Computed values

According to r²SCAN, Pd3Cd7 [Im-3m] has an E_form of -0.2 eV atom⁻¹.
According to r²SCAN, Y2Mn3OsSi4 [P-4m2] has a frequency of the lowest Γ-point optical mode (negative values denote imaginary frequencies) of 106.2 cm⁻¹.
According to MACE-MPA-0 (machine-learned potential), AgNiS2 [P6_3/mmc] has an E_form of -0.2 eV atom⁻¹.
At the DD-RSH-CAM level, CsPbBr3 (cesium lead bromide) [P4/mbm] (+2.4% biaxial strain in the (001) plane) shows a computed energy gap of 3.4 eV.